Al3BN2Sb2 in Pm was studied in r2SCAN+D3(BJ), where its avg. 1NN shell distance (Al site) equals 1.938 angstrom.
Within r2SCAN, Al2BNP2 in Cm is found to have an avg. 1NN shell distance (Al site) of 1.954 angstrom.